monoclinic HfO₂ (P2₁/c, monoclinic), O vacancy paired with a Sn atom occupying a Hf lattice site (VO–SnHf), q = +1, S = 1/2, 3-fold coordinated O site with a mean Hf–O distance of 2.08 Å, approximate C1 symmetry
functional: HSE06
remark: this charge is never the stable one
total spin-up minus spin-down population of the Hf atoms: 0.10 electrons
total spin-up minus spin-down population of the O atoms: 0.49 electrons
total spin-up minus spin-down population of the Sn atoms: 0.41 electrons

HfSiO4 (I41/amd), Si on Hf's site, charge -1, spin 1/2, about C1 symmetry
functional: r²SCAN on HSE06 geometries
total spin-up minus spin-down population of the Hf atoms: 0.01 electrons
total spin-up minus spin-down population of the O atoms: 0.34 electrons
total spin-up minus spin-down population of the Si atoms: 0.64 electrons